Relaxed structures from a DFT study of these cases:
- the F-O pair (F off-centre on a vacant Ru site and interstitial O) in RuAl (Pm-3m); CsCl type structure, 108-site supercell
- F off-centre on a vacant Ru site in RuAl (Pm-3m); CsCl type structure, 108-site supercell
- interstitial O in RuAl (Pm-3m); CsCl type structure, 108-site supercell

They can include metastable forms, forms that only their symmetry keeps from distorting, and reference structures, such as a clean host or a free molecule. Many lattices were held, and may come from another functional. Learned potentials proposed many of the starting structures, and made any amorphous part.

A supercell with F in place of Ru and interstitial O (54 Al, 1 F, 1 O and 53 Ru atoms), relaxed in r2SCAN:
109
Lattice="8.9484 0 8.9484 0 8.9484 8.9484 -8.9484 0 8.9484" pbc="T T T"
Ru -0.001 0 2.975
Ru 0.002 2.974 2.978
Al -1.486 1.503 4.453
Al 1.491 1.479 4.481
F -5.144 0 5.469
Ru -2.887 0 5.967
Ru -0.029 0 5.974
Ru 2.983 0 5.97
Ru -3.007 2.951 5.969
Ru -0.006 2.973 5.967
Ru 2.985 2.972 5.967
Ru -0.011 5.944 5.988
Al -4.436 1.535 7.526
Al -1.481 1.496 7.482
Al 1.486 1.486 7.452
Al 4.47 1.474 7.455
Al -1.508 4.463 7.45
Al 1.478 4.46 7.471
Ru -5.97 0 8.921
Ru -2.989 0 8.946
Ru 5.971 0 8.946
Ru -0.011 2.997 8.945
Ru 2.984 2.981 8.938
Ru 5.972 2.978 8.949
Ru -2.976 5.971 8.949
Ru 2.979 5.966 8.943
Ru 0.006 0 8.981
Ru 2.965 0 8.973
Ru -2.968 2.995 8.972
Ru -0.007 5.957 8.955
Al -7.462 1.49 10.428
Al -4.47 1.486 10.44
Al -1.492 1.502 10.444
Al 4.5 1.517 10.417
Al 7.464 1.479 10.435
Al 1.46 1.56 10.419
Al -4.481 4.469 10.432
Al -1.495 4.489 10.441
Al 1.502 4.482 10.438
Al 4.468 4.479 10.432
Al -1.485 7.469 10.435
Al 1.486 7.458 10.428
Ru 2.984 0 11.757
Ru -5.965 0 11.925
Ru -2.957 0 11.938
Ru -0.006 0 11.935
Ru 5.947 0 11.934
Ru -5.963 2.967 11.932
Ru -2.99 2.99 11.927
Ru -0.019 3.019 11.922
Ru 3 2.985 11.924
Ru 5.976 2.991 11.92
Ru -5.948 5.963 11.924
Ru -2.972 5.958 11.92
Ru 0.002 5.974 11.927
Ru 2.985 5.982 11.932
Ru 5.958 5.958 11.927
O 1.514 0 13.418
Al -4.474 1.484 13.424
Al -1.508 1.546 13.416
Al 4.477 1.535 13.386
Al 1.496 1.781 13.442
Al -7.461 4.436 13.418
Al -4.463 4.467 13.41
Al -1.503 4.487 13.435
Al 1.488 4.513 13.418
Al 4.486 4.481 13.41
Al 7.445 4.462 13.435
Al -4.472 7.414 13.386
Al -1.486 7.445 13.402
Al 1.491 7.47 13.43
Al 4.474 7.465 13.424
Ru -2.955 0 14.913
Ru -0.067 0 14.921
Ru -2.994 2.985 14.917
Ru -0.011 3.004 14.937
Ru -3.007 5.998 14.917
Ru -0.006 5.976 14.915
Ru 2.985 5.977 14.915
Ru 5.955 5.964 14.917
Ru 3.009 3.045 14.953
Ru -5.94 5.903 14.953
Al -1.498 1.508 16.413
Al 1.476 1.524 16.413
Al -4.447 4.457 16.435
Al -1.508 4.486 16.399
Al 1.478 4.489 16.42
Al 4.501 4.491 16.435
Al -7.472 7.424 16.413
Al 7.451 7.44 16.413
Al -1.481 7.453 16.43
Al 1.486 7.463 16.401
Al 4.47 7.474 16.404
Al -4.436 7.413 16.474
Ru 0.006 0 17.867
Ru -0.007 2.992 17.904
Ru 2.979 2.983 17.892
Ru -2.968 5.953 17.92
Ru -0.011 5.952 17.894
Ru 2.984 5.967 17.886
Al -1.495 4.459 19.389
Al 1.502 4.467 19.386
Al -1.492 7.447 19.393
Al 1.46 7.389 19.367
Al 4.5 7.432 19.366
Al -4.47 7.462 19.388
Ru -0.019 5.93 20.87
Al 1.496 7.167 22.391
Al -1.508 7.402 22.365

A supercell with F in place of Ru and interstitial O (54 Al, 1 F, 1 O and 53 Ru atoms), relaxed in r2SCAN:
109
Lattice="8.9484 0 8.9484 0 8.9484 8.9484 -8.9484 0 8.9484" pbc="T T T"
Al -1.493 1.506 4.467
Al 1.492 1.486 4.526
Ru 2.976 0.002 5.985
Ru -2.994 2.967 5.962
Ru -0.005 2.986 5.979
Ru 2.983 2.992 5.981
Ru 0 5.962 5.966
Al -4.426 1.542 7.475
Al -1.496 1.504 7.481
Al 1.493 1.482 7.462
Al 4.466 1.485 7.462
Al -1.497 4.476 7.458
Al 1.48 4.476 7.472
Ru -3.018 0.001 8.946
Ru 5.991 0.001 8.943
Ru 2.985 2.987 8.949
Ru -2.993 3.002 8.969
Ru -0.01 2.993 8.953
Ru -0.003 5.984 8.951
Al -1.505 1.48 10.438
Al 1.469 1.506 10.427
Al 4.498 1.512 10.426
Al -1.493 4.488 10.423
Al 1.503 4.483 10.438
Al 4.46 4.474 10.431
Al -1.493 7.454 10.447
Al -4.457 1.502 10.479
Al 7.449 1.488 10.474
Al -4.481 4.488 10.459
Al 1.484 7.441 10.474
Al -7.468 1.502 10.746
Ru 2.979 0 11.841
Ru -2.977 2.99 11.941
Ru -0.027 3.007 11.904
Ru 2.984 2.966 11.937
Ru 5.974 3.003 11.92
Ru -2.965 5.949 11.915
Ru -0.002 5.96 11.938
Ru 2.982 5.967 11.942
Ru 2.998 8.932 11.946
Ru -5.947 3.001 11.962
Ru 8.927 3.005 11.962
Ru -0.019 8.929 11.956
Al 1.43 1.541 13.338
Al -4.481 1.486 13.437
Al -1.493 1.502 13.416
Al 4.509 1.543 13.381
Al -7.469 4.479 13.423
Al -4.457 4.482 13.425
Al -1.494 4.476 13.442
Al 1.476 4.476 13.411
Al 4.493 4.492 13.403
Al 7.44 4.486 13.448
Al -4.43 7.392 13.378
Al -1.497 7.432 13.417
Al 1.494 7.465 13.44
Al 4.473 7.457 13.44
F -5.279 8.897 14.219
Ru -2.993 2.979 14.912
Ru 0.008 2.978 14.913
Ru 3.005 3.016 14.889
Ru -5.966 5.937 14.917
Ru -3.001 5.988 14.923
Ru 0 5.975 14.912
Ru 2.98 5.972 14.914
Ru 5.956 5.974 14.922
Ru -2.911 8.946 14.919
Ru -0.031 8.947 14.931
Ru 5.964 8.947 14.912
Al 1.622 1.37 16.046
Al -1.498 1.489 16.363
Al -4.465 4.473 16.431
Al -1.498 4.48 16.374
Al 1.487 4.487 16.37
Al 4.49 4.485 16.404
Al -7.464 7.432 16.371
Al -1.489 7.446 16.437
Al 7.453 7.446 16.395
Al 1.493 7.468 16.41
Al 4.46 7.469 16.416
Al -4.435 7.402 16.452
O 1.478 1.507 17.877
Ru -2.953 2.982 17.891
Ru -0.033 3.017 17.888
Ru 3.008 3.019 17.896
Ru -2.969 5.948 17.918
Ru -0.001 5.936 17.896
Ru 2.978 5.944 17.894
Ru -5.973 5.992 17.89
Ru 5.965 5.97 17.892
Ru -5.939 8.929 17.873
Ru -0.01 8.945 17.901
Ru 2.982 8.947 17.926
Ru 8.922 8.919 17.886
Al -1.493 4.471 19.398
Al 1.499 4.49 19.433
Al -4.466 7.445 19.399
Al 1.469 7.439 19.377
Al 4.492 7.438 19.37
Al -1.497 7.467 19.379
Ru -2.986 5.967 20.874
Ru -0.025 5.955 20.871
Ru 2.98 5.998 20.903
Ru -2.986 8.947 20.892
Ru -0.004 8.943 20.877
Ru 5.955 8.946 20.885
Al 1.435 7.412 22.333
Al -1.507 7.439 22.357
Ru -0.003 8.924 23.827

A supercell with F in place of Ru and interstitial O (54 Al, 1 F, 1 O and 53 Ru atoms), relaxed in r2SCAN:
109
Lattice="8.9484 0 8.9484 0 8.9484 8.9484 -8.9484 0 8.9484" pbc="T T T"
Al -1.494 1.51 4.463
Al 1.453 1.483 4.501
Ru 2.978 0.001 5.949
Ru -2.997 2.964 5.967
Ru -0.004 2.985 5.976
Al 1.505 1.478 7.446
Al 4.453 1.481 7.446
Al -1.485 4.484 7.437
Al -4.407 1.52 7.499
Al -1.482 1.502 7.471
Al 1.498 4.475 7.462
Ru -2.946 3.016 8.948
Ru 0.013 2.989 8.945
Ru 2.982 2.988 8.942
Ru 5.953 2.986 8.939
Ru -0.004 5.956 8.946
Al -7.772 1.485 10.439
O -5.967 1.507 10.442
Al -4.16 1.49 10.448
Al -1.449 1.482 10.444
Al 1.482 1.503 10.436
Al 4.482 1.509 10.433
Al 7.418 1.487 10.432
Al -4.443 4.491 10.442
Al -1.48 4.486 10.432
Al 1.508 4.481 10.442
Al 4.454 4.48 10.443
Al 1.448 7.443 10.438
Al -1.494 7.458 10.432
Ru -0.009 3.007 11.921
Ru 5.969 3.005 11.919
Ru -5.97 5.959 11.942
Ru -2.961 5.953 11.918
Ru -0.001 5.96 11.934
Ru 2.981 5.996 11.939
Ru 5.968 5.956 11.938
Ru -5.966 3.02 11.966
Ru -2.955 3.006 11.956
Ru 2.979 2.969 11.95
Ru 8.924 3.003 11.951
Ru -0.029 8.927 11.952
Ru 2.981 8.911 11.961
Al -4.441 1.485 13.447
Al -1.484 1.5 13.425
Al 1.442 1.542 13.394
Al 4.502 1.549 13.393
Al -7.482 4.483 13.427
Al -4.453 4.483 13.428
Al 1.493 4.476 13.419
Al 4.467 4.476 13.419
Al -4.446 7.396 13.376
Al -1.497 7.429 13.417
Al 1.479 7.458 13.446
Al 4.482 7.456 13.443
Al -1.486 4.487 13.453
Al 7.444 4.481 13.452
F -5.305 8.926 14.247
Ru -5.967 2.987 14.891
Ru -2.984 2.983 14.924
Ru 0.002 2.981 14.916
Ru 2.977 2.996 14.942
Ru -8.935 5.972 14.923
Ru -5.97 5.955 14.919
Ru -3.008 5.992 14.921
Ru 0.004 5.97 14.917
Ru 2.981 5.961 14.917
Ru 5.957 5.972 14.917
Ru -2.91 8.945 14.91
Ru -0.033 8.946 14.925
Ru 5.98 8.945 14.925
Al -1.491 1.494 16.404
Al 1.455 1.481 16.398
Al -4.482 4.478 16.414
Al -1.502 4.485 16.385
Al 1.468 4.485 16.402
Al 4.497 4.483 16.405
Al -1.48 7.438 16.414
Al 7.454 7.445 16.399
Al -7.464 7.458 16.401
Al 1.509 7.468 16.4
Al 4.449 7.465 16.401
Al -4.438 7.419 16.455
Ru -0.026 3.005 17.879
Ru 2.98 3.019 17.853
Ru -2.967 5.944 17.912
Ru 2.981 5.941 17.899
Ru -5.971 5.989 17.895
Ru -0.006 5.97 17.894
Ru 5.971 5.973 17.889
Ru -5.956 8.898 17.86
Ru -2.96 8.929 17.878
Ru 0.01 8.946 17.895
Ru 2.979 8.94 17.919
Ru 5.953 8.946 17.888
Ru 8.93 8.928 17.867
Al -1.497 4.468 19.381
Al 1.456 4.488 19.389
Al -4.43 7.438 19.392
Al 1.478 7.441 19.386
Al 4.486 7.435 19.382
Al -1.485 7.463 19.392
Ru 2.981 8.945 20.808
Ru -0.029 5.95 20.867
Ru -2.958 8.927 20.909
Ru 0.016 8.947 20.893
Ru 5.949 8.947 20.886
Al 1.441 7.402 22.326
Al -1.482 7.438 22.378
Ru 0.008 8.943 23.844

A supercell with F in place of Ru and interstitial O (54 Al, 1 F, 1 O and 53 Ru atoms), relaxed in r2SCAN:
109
Lattice="8.9484 0 8.9484 0 8.9484 8.9484 -8.9484 0 8.9484" pbc="T T T"
Ru 0.001 0.001 2.993
Al -1.473 1.519 4.446
Al 1.509 1.488 4.478
Ru -2.908 0.027 5.939
Ru 0.014 0.001 5.965
Ru 5.952 0.001 5.965
Ru 0.001 2.973 5.964
Al -1.502 4.466 7.446
Al -4.4 1.525 7.523
Al -1.476 1.509 7.475
Al 1.502 1.488 7.459
Al 4.463 1.488 7.459
Al 1.443 4.466 7.464
Ru -5.966 2.958 8.946
Ru 2.983 3.015 8.944
Ru -5.966 0.023 9.011
Ru -2.956 0.018 8.962
Ru 0.016 0.002 8.952
Ru 5.95 0.002 8.952
Ru 8.922 0.018 8.962
Ru -2.962 3.001 8.974
Ru -0.002 2.982 8.953
Ru 5.967 2.982 8.953
Ru -2.988 5.96 8.954
Ru -0.031 5.957 8.957
Al 1.488 1.508 10.433
Al 4.477 1.508 10.433
Al -4.493 4.473 10.441
Al -1.486 4.47 10.444
Al 1.487 4.485 10.429
Al 4.478 4.485 10.429
Al -1.502 7.468 10.448
Al 1.443 7.45 10.448
Al -7.475 1.501 10.452
Al -4.456 1.501 10.452
Al -1.476 1.486 10.456
Al 7.442 1.486 10.456
Ru -2.984 0.001 11.941
Ru -8.945 2.985 11.929
Ru -5.966 2.981 11.933
Ru -2.987 2.985 11.929
Ru 0 2.996 11.918
Ru 2.983 2.971 11.943
Ru 5.966 2.996 11.918
Ru -2.962 5.94 11.913
Ru -0.002 5.961 11.932
Ru 2.983 5.97 11.899
Ru 5.967 5.961 11.932
Ru -5.966 5.968 11.956
Al -4.492 1.488 13.426
Al -1.51 1.519 13.395
Al 1.448 1.518 13.396
Al 4.518 1.518 13.396
Al -7.475 4.462 13.413
Al -4.456 4.462 13.413
Al -1.476 4.458 13.428
Al 1.488 4.481 13.406
Al 4.477 4.481 13.406
Al 7.442 4.458 13.428
Al -4.4 7.391 13.389
Al -1.476 7.439 13.405
Al 1.502 7.455 13.426
Al 4.463 7.455 13.426
F 2.983 0.623 14.291
Ru -0.075 0.027 14.887
Ru -5.966 3.012 14.919
Ru -2.984 2.973 14.913
Ru 0.023 2.964 14.915
Ru 2.983 3.04 14.93
Ru 5.943 2.964 14.915
Ru -5.966 5.903 14.891
Ru 2.983 5.939 14.917
Ru -2.956 5.952 14.896
Ru 0.016 5.962 14.912
Ru 5.95 5.962 14.912
Ru 8.922 5.952 14.896
Ru 2.983 8.946 14.916
O -5.966 7.523 16.339
Al -1.507 1.509 16.423
Al -4.426 4.466 16.412
Al -1.481 4.466 16.395
Al 1.483 4.473 16.427
Al 4.483 4.473 16.427
Al -7.748 7.482 16.38
Al -4.183 7.482 16.38
Al -1.447 7.451 16.412
Al 1.507 7.458 16.404
Al 4.459 7.458 16.404
Al 7.413 7.451 16.412
Al 1.417 1.525 16.471
Ru -0.021 3.001 17.922
Ru -5.966 5.992 17.871
Ru -2.952 5.957 17.906
Ru 0.005 5.96 17.902
Ru 2.983 5.96 17.903
Ru 2.983 8.946 17.924
Al -1.497 4.47 19.393
Al 1.51 4.473 19.39
Al 1.483 7.436 19.389
Al 4.483 7.436 19.389
Al -4.426 7.45 19.397
Al -1.481 7.468 19.397
Ru 2.983 8.932 20.822
Ru -0.021 5.94 20.861
Ru -5.966 8.944 20.85
Ru 0.023 8.947 20.898
Ru 5.943 8.947 20.898
Al 1.417 7.391 22.338
Al -1.507 7.439 22.354
